DFT results

transition-state theory on rev-vdW-DF2//r2SCAN+rVV10 (no better than guessing on published processes) predicts that the initial uptake of MoCl5 after the inhibitor benzaldehyde (100 Pa; a full layer wherever it stays) on clean Mo(110) vs. a-Si3N4, σ(NH2) = 4.3 nm⁻², σ(NH) = 4.3 nm⁻² (gas-phase precursor at a pressure of 10 Pa) (remark: this method missed its lab check on sticking probabilities; first steps on ideal surfaces, not a film's selectivity; one patch of a glass that a learned potential made; the slab has a lower form; this approach missed its lab check on selectivity; uptake on Mo(110) may be too high; uptake on Si3N4 may be too high) has a base-10 logarithm of the uptake rate on Mo(110) relative to Si3N4 at 250 °C of 0.0 and a base-10 logarithm of the uptake rate on Mo(110) relative to Si3N4 at 400 °C of 0.5.